Within PET-OMAD-S (machine-learned potential), the (001) surface of RuIn3 (space group P42/mnm) (7.4 Å film) is found to have a surface energy σ of 1.41 J/m².
Within PET-OMAD-S (machine-learned potential), the (11-20) surface of BaCuP (space group P63/mmc) (4.2 Å film) is found to have a surface energy σ of 0.69 J/m².
Within PBEsol, a (111)-oriented CoCu3 surface (space group Pm-3m) (6.1 Å thin film) is found to have a surface energy σ of 1.81 J/m².
Within r2SCAN, the (110) surface plane of MgTe (magnesium telluride) (space group Fm-3m) (8.4 Å thin film) is found to have a surface energy σ of 0.48 J/m².
Within MACE-MPA-0 (machine-learned potential), a (10-10)-oriented 3R-copper scandium oxide surface (5.5 Å thin film) is found to have a surface energy σ of 1.21 J/m².
Within r2SCAN, a (11-20)-oriented Ga2NP surface (space group P3m1) (7.0 Å thin film) (remark: doubtful: it includes the strain energy of another functional's geometry) is found to have a surface energy σ of 0.43 J/m².
Within LDA, a (110)-oriented cubic cadmium selenide surface (space group F-43m) (17.2 Å thin film) (remark: doubtful: it includes the strain energy of another functional's geometry) is found to have a surface energy σ of 0.43 J/m².
Within PBE, a (10-10)-oriented dhcp cobalt surface (4.3 Å thin film) is found to have a surface energy σ of 2.24 J/m². Measurements on Co (Fm-3m) find a mean surface energy of 2.282 J/m² (high temperature, near melting point).
Within MACE-MPA-0+D3(BJ) (machine-learned potential), the (110) surface of GeSiO4 (space group I41md) (6.5 Å film) is found to have a surface energy σ of 1.37 J/m².
Within rev-vdW-DF2, the (110) surface plane of TaC (tantalum carbide) (space group F-43m) (10.2 Å thin film) (remark: doubtful: it includes the strain energy of another functional's geometry) is found to have a surface energy σ of 2.54 J/m². Experimentally, TaC (phase not stated) has a mean surface energy of 1.29 J/m² (1373 K).
Within PBE, a (11-20)-oriented PtNiTe2 surface (space group R3m) (3.9 Å thin film) (remark: doubtful: it includes the strain energy of another functional's geometry) is found to have a surface energy σ of 0.45 J/m².
The (11-20) surface of TiWCP (space group R3m) (9.4 Å film) was studied in r2SCAN, where its surface energy σ equals 2.13 J/m².
The (010) surface of TiTaSi4 (space group Amm2) (5.3 Å film) was studied in PET-MAD-S 1.6 (machine-learned potential), where its surface energy σ equals 2.23 J/m².
Within optB88-vdW, a (10-10)-oriented CdI2-type iridium ditelluride surface (13.6 Å thin film) is found to have a surface energy σ of 0.90 J/m².
Within PBE, a (11-20)-oriented TlIn surface (space group R-3m) (8.7 Å thin film) is found to have a surface energy σ of 0.30 J/m².
Within optB88-vdW, a (010)-oriented PtNiSi2 surface (space group Pmc2_1) (5.9 Å thin film) (remark: doubtful: it includes the strain energy of another functional's geometry) is found to have a surface energy σ of 2.16 J/m².
Within r²SCAN+rVV10, a (001)-oriented LaMnSi2 surface (space group Cmcm) (4.0 Å thin film) (remark: doubtful: it includes the strain energy of another functional's geometry) is found to have a surface energy σ of 1.45 J/m².
The (001) surface of WGe (space group P213) (12.5 Å film) was studied in r2SCAN, where its surface energy σ equals 1.83 J/m².
Within PBEsol, the (100) surface plane of murashkoite (iron monophosphide) (10.2 Å thin film) (remark: not the ground state) is found to have a surface energy σ of 2.95 J/m².
a (100)-oriented rutile tin dioxide surface (9.5 Å thin film) was studied in PBEsol, where its surface energy σ equals 1.30 J/m².
Within LAK, the (100) surface plane of argutite (germanium dioxide) (11.2 Å thin film) (remark: doubtful: it includes the strain energy of another functional's geometry) is found to have a surface energy σ of 1.24 J/m².
a (010)-oriented PtCu2 surface (space group P2_1/m) (5.4 Å thin film) was studied in MEAM (force field), where its surface energy σ equals 1.77 J/m².
a (110)-oriented antifluorite magnesium stannide surface (space group Fm-3m) (14.3 Å thin film) was studied in r2SCAN (remark: doubtful: it includes the strain energy of another functional's geometry), where its surface energy σ equals 0.68 J/m².
The (110) surface of Zn3SO2 (space group Cmc21) (15.3 Å film) was studied in MACE-MPA-0 (machine-learned potential), where its surface energy σ equals 0.50 J/m².
Within MACE-MPA-0 (machine-learned potential), the (001) surface of MnS2 (space group Pa-3) (8.2 Å film) is found to have a surface energy σ of 0.77 J/m².
Within revPBE+D3(BJ), the (110) surface plane of InN (indium nitride) (space group F-43m) (8.8 Å thin film) (remark: doubtful: it includes the strain energy of another functional's geometry) is found to have a surface energy σ of 1.72 J/m².
Within SevenNet-0 (machine-learned potential), a (0001)-oriented Co3Ru surface (space group P6_3/mmc) (8.0 Å thin film) is found to have a surface energy σ of 1.88 J/m².
a (11-20)-oriented ScCu2GaO4 surface (space group P-3m1) (7.7 Å thin film) was studied in r2SCAN, where its surface energy σ equals 1.10 J/m².
The (100) surface of GaSb (space group I-4m2) (16.4 Å film) was studied in PBE, where its surface energy σ equals 0.35 J/m².
Within PET-OMAD-S (machine-learned potential), a (10-10)-oriented ZrTa2C3 surface (space group P-3m1) (11.0 Å thin film) is found to have a surface energy σ of 4.02 J/m².
Within r2SCAN, a (11-20)-oriented Al2AsBi surface (space group R3m) (4.2 Å thin film) (remark: doubtful: it includes the strain energy of another functional's geometry) is found to have a surface energy σ of 0.44 J/m².
a (110)-oriented zinc blende hafnium carbide surface (7.1 Å thin film) was studied in PBEsol (remark: doubtful: it includes the strain energy of another functional's geometry), where its surface energy σ equals 2.13 J/m². When HfC (phase not stated) is measured, the mean surface energy is 2.13 J/m² (1723 K, multiphase equilibrium).